Simulation summary

According to r2SCAN+rVV10, the reaction 2 N(surface) + 3 H2O(g) → 3 O(surface) + 2 NH3(g) on initially bare β-Si3N4(10-10), after replacing 2 N by 3 O at 2.3 places per nm² (1.32 nm² cell) (remark: not checked against measurements; a rebuilt layer, which a real surface needn't reach) has an average reaction energy from zero to this coverage of -7.18 eV and a mean ΔE<sub>rxn</sub> from 1.5 nm⁻² up to this coverage of -6.75 eV.